DFT results

Formula; Symmetry; Case; Method; Remark; Result
cubic Y₂O₃; No. 206; Cu_Y, charge -2, on the Y site with 6 O at 2.25 to 2.33 Å, atom: O with 3 Y at 2.13 to 2.22 Å, 2.6 Å from the defect; HSE06 ΔSCF on r²SCAN geometries; such values missed their lab check; binding-energy shift of the O 1s photoemission peak from its position in the defect-free material -1.33 eV
amorphous indium-gallium oxide (1:2 In:Ga); -; O atom (neighbours Ga at 1.88 Å (which has 5 O), In at 2.11 Å (6 O), In at 2.14 Å (6 O), In at 2.43 Å (6 O)), pristine, quenched model 4; HSE06 ΔSCF on r²SCAN geometries; "not checked against measurements; a learned potential made the glass"; ΔE_B(O 1s) with respect to the pristine-film O average -0.05 eV
SiO₂/Si₀.₅Ge₀.₅(001) stack with the Si₀.₅Ge₀.₅ coherently strained to silicon; -; "O atom (bonded to 2 Si at 1.63 to 1.65 Å with an angle of 132°; 3.3 Å from the defect's centre; 1.8 Å into the amorphous SiO2 from the interface) at an O vacancy (charge 0; 0.4 Å into the Si0.5Ge0.5 from the interface) in a stack"; PBEsol ΔSCF on HSE06 geometries; "atoms' shifts narrowly missed their lab check; one small model of the interface; the alloy is an ordered stand-in"; "O 1s core-level shift relative to the same atom in the defect-free structure 0.03 eV; contribution of initial-state effects to the oxygen 1s XPS shift compared with the same atom without the defect 0.06 eV; final-state contribution to the O 1s core-level shift relative to the same atom without the defect -0.03 eV"
amorphous 2:1:3 indium-gallium-zinc oxide; -; "O atom (of a hydroxyl; neighbours Zn at 2.00 Å (which has 4 O), In at 2.16 Å (6 O), In at 2.29 Å (5 O); H at 1.010 Å; 1.01 Å from the defect) at interstitial H (charge -1; as a hydroxyl; nearest metals Zn at 2.5 Å, Zn at 2.6 Å, Zn at 2.6 Å, Ga at 2.7 Å and In at 2.7 Å)"; r²SCAN ΔSCF; "a learned potential made the glass; it may ionize in a larger cell; metals trap two of the electrons, and in HSE06 such forms are almost never as stable as charge +1; without the cell's charged background, about 0.2 eV higher per unit of positive charge"; ΔE_B(O 1s) with respect to the pristine-film O average 0.35 eV
amorphous In-Zn oxide (In:Zn = 5:1); -; "O atom (neighbours Zn at 2.11 Å (which has 5 O), Zn at 2.16 Å (4 O), In at 2.17 Å (5 O), In at 2.18 Å (3 O); 2.62 Å from the defect) at an O vacancy (charge 0; the missing O was bonded to 2 In and 1 Zn; nearest metals In at 1.2 Å, In at 2.1 Å, Zn at 2.2 Å, Zn at 3.1 Å and In at 3.4 Å)"; HSE06 ΔSCF on r²SCAN geometries; "not checked against measurements; a learned potential made the glass"; ΔE_B(O 1s) with respect to the pristine-film O average -0.27 eV
amorphous HfO₂ on an amorphous In₃GaZn₂O₈ substrate; -; "O atom (bonded to 1 W at 1.78 Å and 1 Ga at 1.90 Å with an angle of 133°; bonded to the added W; 2.4 Å into the amorphous In3GaZn2O8 from the interface) at W on In's site with added H (charge +4; 4.5 Å into the amorphous In3GaZn2O8 from the interface) in a stack"; HSE06 ΔSCF; "atoms' shifts narrowly missed their lab check; one small model of the interface; includes a wider rearrangement of the stack"; O 1s core-level shift relative to the same atom in the defect-free structure 1.72 eV
amorphous In-Ga-Zn oxide (In:Ga:Zn = 3:2:1); -; "O atom (neighbours Ga at 1.88 Å (which has 3 O), Zn at 1.93 Å (4 O), Zn at 1.95 Å (4 O), In at 2.29 Å (6 O); 2.81 Å from the defect) at an O vacancy holding two H (charge 0; as two H on metals; the missing O was bonded to 1 In and 2 Ga; nearest metals Ga at 2.1 Å, In at 2.1 Å, Ga at 2.4 Å, Ga at 3.2 Å and In at 3.7 Å)"; LAK ΔSCF on r²SCAN geometries; "not checked against measurements; a learned potential made the glass"; ΔE_B(O 1s) with respect to the pristine-film O average 0.08 eV
amorphous Ga2O3; -; "O atom (neighbours Ga at 1.77 Å (which has 4 O), Ga at 1.90 Å (5 O), Ga at 1.97 Å (6 O); 2.58 Å from the defect) at interstitial H (charge -1; as H on metal; nearest metals Ga at 1.6 Å, Ga at 2.0 Å, Ga at 3.1 Å, Ga at 3.6 Å and Ga at 3.6 Å)"; HSE06 ΔSCF on r²SCAN geometries; "not checked against measurements; a learned potential made the glass; usually not the lowest form at this charge; without the cell's charged background, about 0.2 eV higher per unit of positive charge"; ΔE_B(O 1s) with respect to the pristine-film O average -0.58 eV
amorphous Al₂O₃ on an amorphous SiO₂ substrate; -; "O atom (bonded to 3 Si at 1.76 to 1.78 Å; 4.3 Å from the defect's centre; 3.0 Å into the amorphous SiO2 from the interface) at an O vacancy (charge +2; 4.8 Å into the amorphous SiO2 from the interface) in a stack"; PBEsol ΔSCF on HSE06 geometries; "atoms' shifts narrowly missed their lab check; one small model of the interface; atoms move off their sites"; "O 1s core-level shift relative to the same atom in the defect-free structure 2.54 eV; contribution of initial-state effects to the oxygen 1s XPS shift compared with the same atom without the defect 2.80 eV; final-state contribution to the O 1s core-level shift relative to the same atom without the defect -0.26 eV"
amorphous ZrO₂ on an amorphous Al₂O₃ substrate; -; "O atom (bonded to 3 Zr at 2.00 to 2.10 Å; 2.5 Å from the defect's centre; 1.5 Å into the amorphous ZrO2 from the interface) at an O vacancy (charge 0; 1.9 Å into the amorphous ZrO2 from the interface) in a stack"; r²SCAN ΔSCF on HSE06 geometries; "atoms' shifts narrowly missed their lab check; one small model of the interface"; O 1s CLS vs. mean BE inside defect-free a-ZrO₂ 0.25 eV
low-cristobalite SiO₂ (101) facet terminated by single silanols at 4.9/nm²; -; "O atom (in C3H9O4Si; bonded to H and O; donating an H bond to O) of the adsorbed product of the step O-SiHMe(OEt)* + O3 → O-SiMe(OEt)(OOOH)* (earlier: SiHMe(OEt)2 binds at O-H and loses OEt as EtOH), areal coverage of 0.61 per square nanometer"; PBEsol ΔSCF on r²SCAN+rVV10 geometries; "not checked against measurements; the product may have lower forms; less sure, as electrons probably drifted into a level that the hole pulls down"; BE(O 1s) − BE(O 1s, O bonded to O in O₃ gas) -2.15 eV
amorphous HfO₂ layer between (110)-oriented tungsten electrodes with an additional 6.2 oxygen atoms per square nanometre; -; "O atom (bonded to 2 Hf at 2.10 to 2.25 Å and 2 W at 2.14 to 2.28 Å; 2.9 Å from the defect's centre; 1.7 Å into the amorphous HfO2 from the electrode's outer plane) at interstitial H (1.2 Å outside the electrode's outer plane) in a stack"; r²SCAN ΔSCF; "atoms' shifts narrowly missed their lab check; one small model of the interface; the stack has a lower, rebuilt form"; O 1s core-level shift relative to the same atom in the defect-free structure -0.21 eV
amorphous In-Ga-Zn oxide (In:Ga:Zn = 5:1:6); -; "O atom (of a hydroxyl; neighbours Zn at 2.01 Å (which has 4 O), Zn at 2.08 Å (4 O), Zn at 2.14 Å (5 O); H at 0.974 Å; 0.97 Å from the defect) at interstitial H (charge +1; as a hydroxyl; nearest metals Zn at 2.5 Å, Zn at 2.5 Å, Zn at 2.5 Å, Zn at 2.6 Å and Zn at 2.8 Å)"; r²SCAN ΔSCF; "a learned potential made the glass; includes a lasting rearrangement of the glass; without the cell's charged background, about 0.2 eV higher per unit of positive charge"; ΔE_B(O 1s) with respect to the pristine-film O average 1.89 eV
hydroxylated hexagonal La2O3(0001), with 10.0 OH per nm²; -; "O atom (in C6H17HfN2O; bonded to H and Hf, and to La of the surface; accepting an H bond from O) of the adsorbed product of the step O-Hf(NEtMe)3* + H2O → O-Hf(NEtMe)2(OH)* + HNEtMe (earlier: Hf(NEtMe)4 binds at O-H and loses NEtMe as HNEtMe), coverage 0.83 per nm²"; HSE06 ΔSCF on r²SCAN+rVV10 geometries; "not checked against measurements; one of several forms of this termination; the surface is metastable, as it has a lower form; the product may have lower forms; a little less sure, as it converged slowly"; O 1s binding energy shift relative to O bonded to 2 H in gas-phase H₂O -5.05 eV
monoclinic HfO2; P21/c; Lu on Hf's site next to S on O's site, charge +3, on the O site with 3 Hf at 2.04 to 2.14 Å, atom: O with 1 S at 1.58 Å, 1 Hf at 2.21 Å and 1 Lu at 2.33 Å, 1.6 Å from the defect; HSE06 ΔSCF on r²SCAN geometries; such values missed their lab check; "O 1s binding energy shift with respect to the corresponding site in the pristine bulk 3.28 eV; O 1s BE shift referenced to the mean over O sites in the pristine host 3.02 eV"
amorphous 2:1:1 indium-gallium-zinc oxide; -; "O atom (neighbours Ga at 1.90 Å (which has 4 O), In at 2.11 Å (5 O), In at 2.21 Å (6 O), Zn at 2.25 Å (5 O); 3.72 Å from the defect) at an O vacancy (charge 0; the missing O was bonded to 2 In, 1 Ga and 1 Zn; nearest metals Ga at 2.2 Å, Zn at 2.2 Å, In at 2.3 Å, In at 2.6 Å and In at 3.0 Å)"; HSE06 ΔSCF on r²SCAN geometries; "not checked against measurements; a learned potential made the glass; includes a lasting rearrangement of the glass"; ΔE_B(O 1s) with respect to the pristine-film O average 0.71 eV
amorphous 4:1:1 indium-gallium-zinc oxide; -; "O atom (neighbours In at 2.03 Å (which has 4 O), Zn at 2.07 Å (5 O), In at 2.08 Å (5 O); 2.81 Å from the defect) at an O vacancy (charge 0; the missing O was bonded to 4 In; nearest metals In at 2.0 Å, In at 2.1 Å, In at 2.5 Å, In at 2.7 Å and Ga at 3.4 Å)"; r²SCAN ΔSCF; "not checked against measurements; a learned potential made the glass"; ΔE_B(O 1s) with respect to the pristine-film O average 0.13 eV
a-HfO₂/1L-WSe₂ heterostructure; -; "O atom (bonded to 2 Hf at 1.94 to 1.97 Å with an angle of 110°; 3.3 Å from the defect's centre; 1.3 Å into the amorphous HfO2 from the interface) at an O vacancy (charge 0; 4.2 Å into the amorphous HfO2 from the interface) in a stack"; HSE06 ΔSCF on HSE06+D3(BJ) geometries; "atoms' shifts narrowly missed their lab check; one small model of the interface"; O 1s core-level shift relative to the same atom in the defect-free structure -0.13 eV
OH-terminated anatase TiO₂(001) (4.7 terminal OH nm⁻²); -; "O atom (in HI2OTi; bonded to H and Ti, and to Ti of the surface; donating an H bond to O) of the adsorbed product of the step O-TiI3* + H2O → O-TiI2(OH)* + HI (earlier: TiI4 binds at O-H and loses I as HI), areal coverage of 0.78 per square nanometer"; HSE06 ΔSCF on r²SCAN+rVV10 geometries; "not checked against measurements; the real surface's full reconstruction is left out; the product may have lower forms"; O 1s binding energy shift relative to O bonded to 2 H in gas-phase H₂O -3.36 eV
bixbyite-In₂O₃(001)/a-Al₂O₃ heterostructure; -; "O atom (bonded to 3 Al at 1.82 to 1.97 Å; 3.2 Å from the defect's centre; 2.3 Å into the amorphous Al2O3 from the interface) at an O vacancy with added Cl (charge +1; 2.1 Å into the amorphous Al2O3 from the interface) in a stack"; r²SCAN ΔSCF on HSE06 geometries; "atoms' shifts narrowly missed their lab check; one small model of the interface; includes a wider rearrangement of the stack; includes this model's interface dipole"; core-level O 1s binding-energy shift (relative to the mean line inside the bixbyite In2O3 without the defect) 1.12 eV
amorphous indium-gallium oxide (2:1 In:Ga); -; "O atom (neighbours In at 2.19 Å (which has 6 O), In at 2.20 Å (5 O), In at 2.25 Å (6 O), In at 2.30 Å (6 O); 2.02 Å from the defect) at an O vacancy (charge +2; the missing O was bonded to 2 In and 2 Ga; nearest metals Ga at 2.3 Å, Ga at 2.3 Å, In at 2.4 Å, In at 2.4 Å and In at 3.6 Å)"; HSE06 ΔSCF on r²SCAN geometries; "not checked against measurements; a learned potential made the glass; without the cell's charged background, about 0.2 eV higher per unit of positive charge"; ΔE_B(O 1s) with respect to the pristine-film O average 0.00 eV
amorphous SiO₂ layer between (0001)-oriented ruthenium electrodes with an additional 1.1 oxygen atoms per square nanometre; -; "O atom (bonded to 1 Si at 1.61 Å and 1 Ru at 2.04 Å with an angle of 146°; 2.1 Å from the defect's centre; 2.0 Å into the amorphous SiO2 from the electrode's outer plane) at an O vacancy (3.8 Å into the amorphous SiO2 from the electrode's outer plane) in a stack"; LAK ΔSCF on r²SCAN geometries; "atoms' shifts narrowly missed their lab check; one small model of the interface; the shift's zero is unsure by a few tenths of an eV"; O 1s XPS peak shift toward higher binding energy relative to the mean line of defect-free a-SiO₂ at 3–5.5 Å from the metal -2.56 eV
amorphous indium-zinc oxide (2:1 In:Zn); -; "O atom (of a hydroxyl; neighbours Zn at 2.03 Å (which has 5 O), Zn at 2.05 Å (4 O), Zn at 2.18 Å (6 O); H at 0.971 Å; 0.97 Å from the defect) at interstitial H (charge -1; as a hydroxyl; nearest metals Zn at 2.4 Å, Zn at 2.5 Å, Zn at 2.5 Å, Zn at 2.6 Å and In at 3.0 Å)"; LAK ΔSCF on r²SCAN geometries; "a learned potential made the glass; it may ionize in a larger cell; metals trap two of the electrons, and in HSE06 such forms are almost never as stable as charge +1; without the cell's charged background, about 0.2 eV higher per unit of positive charge"; ΔE_B(O 1s) with respect to the pristine-film O average 0.86 eV
amorphous Al₂O₃ layer between (110)-oriented tungsten electrodes with an additional 6.2 oxygen atoms per square nanometre; -; "O atom (bonded to 1 Si at 1.66 Å and 3 Al at 1.96 to 2.05 Å; bonded to the added Si; 3.2 Å into the amorphous Al2O3 from the electrode's outer plane) at Si on Al's site (3.1 Å into the amorphous Al2O3 from the electrode's outer plane) in a stack"; r²SCAN ΔSCF; "atoms' shifts narrowly missed their lab check; one small model of the interface; the stack has a lower, rebuilt form; includes a wider rearrangement of the stack"; O 1s core-level shift relative to the same atom in the defect-free structure 0.73 eV
amorphous indium-zinc oxide (1:2 In:Zn); -; O atom (neighbours Zn at 1.98 Å (which has 4 O), Zn at 1.99 Å (4 O), Zn at 2.02 Å (4 O), In at 2.15 Å (5 O)), pristine, quenched model 4; r²SCAN ΔSCF; "not checked against measurements; a learned potential made the glass"; ΔE_B(O 1s) with respect to the pristine-film O average 0.47 eV
amorphous Al₂O₃ on an amorphous InGaZnO₄ substrate; -; "O atom (bonded to 2 Al at 1.70 to 1.71 Å with an angle of 143°; 2.8 Å from the defect's centre; 2.1 Å into the amorphous Al2O3 from the interface) at an O vacancy with added N (charge 0; spin moment 1 μB; 1.4 Å into the amorphous Al2O3 from the interface) in a stack"; HSE06 ΔSCF; "atoms' shifts narrowly missed their lab check; one small model of the interface; the mean of any spin-split line"; O 1s CLS vs. mean BE inside defect-free a-Al₂O₃ -1.07 eV
SiO₂/Si(110) stack; -; "O atom (bonded to 3 Si at 1.76 to 1.81 Å; 2.4 Å from the defect's centre; 0.3 Å into the Si from the interface) at interstitial H (charge +1; 0.1 Å into the amorphous SiO2 from the interface) in a stack"; r²SCAN ΔSCF on HSE06 geometries; "atoms' shifts narrowly missed their lab check; one small model of the interface; atoms move off their sites; includes this model's interface dipole"; O 1s CLS vs. mean BE inside defect-free a-SiO₂ 1.22 eV
HfO₂/In-terminated InAs(001); -; "O atom (bonded to 1 Si at 1.68 Å and 2 Hf at 2.15 to 2.40 Å; bonded to the added Si; 1.3 Å into the amorphous HfO2 from the interface) at an In dangling bond (backed by two As and one O) with Si in place of the In (charge +1; spin moment 1 μB; 0.1 Å into the InAs from the interface) in a stack"; PBEsol ΔSCF on HSE06 geometries; "atoms' shifts narrowly missed their lab check; one small model of the interface; the mean of any spin-split line"; O 1s CLS vs. mean BE inside defect-free a-HfO₂ 0.58 eV
hydroxylated m-ZrO₂(1̄11) at a bridging OH coverage of 4.5 nm⁻²; -; "O atom (bonded to H and S; donating an H bond to O) of intact adsorbed MeSO3H, areal coverage of 0.75 per square nanometer"; r²SCAN ΔSCF on r²SCAN+rVV10 geometries; "not checked against measurements; at best metastable, as a reacted form is lower; a bond of the surface opens"; "core-level O 1s binding-energy shift (relative to O bonded to H and S in gaseous MeSO3H) -2.45 eV; initial-state part of the O 1s shift (relative to O bonded to H and S in gaseous MeSO3H) -0.87 eV; final-state (screening) part of the O 1s shift (relative to O bonded to H and S in gaseous MeSO3H) -1.58 eV"
rhombohedral LaAlO₃; -; nearest-neighbor Sr_La–Hᵢ pair, charge 0, atom: O with 1 H at 0.99 Å, 2 Al at 1.96 to 2.06 Å, 3 La at 2.56 to 2.96 Å and 1 Sr at 2.87 Å, 1.0 Å from the defect; PBEsol ΔSCF on r²SCAN geometries; such values missed their lab check; binding-energy shift of the O 1s photoemission peak from its position in the defect-free material 2.14 eV
Al2O3 on Al0.25Ga0.75N(0001); -; "O atom (bonded to 2 Al at 1.76 to 1.79 Å and 1 Ga at 2.06 Å; 2.5 Å from the defect's centre; 1.1 Å into the amorphous Al2O3 from the interface at the Ga face (0001) of Al0.25Ga0.75N) at an O vacancy (charge +2; 3.0 Å into the amorphous Al2O3 from the interface at the Ga face (0001) of Al0.25Ga0.75N) in a stack"; PBEsol ΔSCF on HSE06 geometries; "atoms' shifts narrowly missed their lab check; one small model of the interface; the glass has partly ordered"; "O 1s core-level shift relative to the same atom in the defect-free structure 1.43 eV; contribution of initial-state effects to the oxygen 1s XPS shift compared with the same atom without the defect 1.40 eV; final-state contribution to the O 1s core-level shift relative to the same atom without the defect 0.03 eV"
amorphous InGaZnO₄ with a low mass density of 4.75 g cm⁻³; -; "O atom (of a hydroxyl; neighbours Zn at 1.93 Å (which has 4 O), In at 2.06 Å (5 O); H at 0.972 Å; 0.97 Å from the defect) at interstitial H (charge -1; as a hydroxyl; nearest metals In at 2.5 Å, Zn at 2.7 Å, Zn at 2.7 Å, In at 3.6 Å and Ga at 3.6 Å)"; r²SCAN ΔSCF; "a learned potential made the glass; metals trap two of the electrons, and in HSE06 such forms are almost never as stable as charge +1; without the cell's charged background, about 0.2 eV higher per unit of positive charge"; ΔE_B(O 1s) with respect to the pristine-film O average 1.04 eV